Crystal; Space group; System; Functional; Remark; Result
orthorhombic titanium nickel phosphide (Ti4Ni2P3); Amm2, No. 38; (010)-oriented surface, 21.4 Å thick film; DFT-HSE06; -; electronic DOS in a window of about ±0.2 eV centered on the Fermi energy 0.381 states/eV per atom
orthorhombic scandium phosphide (Sc3P); Pnma, No. 62; (010)-oriented surface, 4.1 Å thick film; DFT-HSE06; -; electronic DOS in a window of about ±0.2 eV centered on the Fermi energy 0.469 states/eV per atom
monoclinic intermetallic MnCu2Zn6(010) slab; C2/m, No. 12; 5.7 Å thick film; DFT-HSE06; not the ground state; "electronic DOS in a window of about ±0.2 eV centered on the Fermi energy 0.313 states/eV per atom; DOS spin polarization near EF -15.27 %; maximum local spin moment 4.312 μB"
tetragonal zirconium titanium vanadium nitride (Zr2Ti2VN5); I4mm, No. 107; -; DFT-PBEsol; -; "electronic DOS in a window of about ±0.2 eV centered on the Fermi energy 0.516 states/eV per atom; VRH shear modulus G 167.0 GPa; VRH Young's modulus 417.5 GPa; stiffness matrix element C11 514.4 GPa; stiffness matrix element C12 218.2 GPa; stiffness matrix element C13 125.0 GPa"